Computed values

With ωB97X-D3(BJ), we obtain for the gas-phase ligand exchange NiCl2 + SiH2I2 → NiClI + SiH2ClI a reacting Ni-Cl bond length in reactant 1 of 2.07 Å, a Ni–Cl Mayer bond order in the first reactant (reacting bond) of 1.15, a Ni Hirshfeld charge (first reactant) of 0.41 e, a length of the silicon–iodine bond that reacts in the second reactant of 2.41 Å, a Mayer bond order in reactant 2 of the Si–I bond involved in the reaction of 1.18 and a Si Hirshfeld charge (reactant 2) of 0.24 e.